Computed values

Ptᵢ diffusion in bromellite (BeO) (path: the lowest for long-range travel within one plane, charge 0) was studied in r²SCAN (remark: a rival form or path lies close; it may have changed its form; not checked against measurements), where its diffusion barrier at -2% equibiaxial strain in the (001) plane equals 1.022 eV.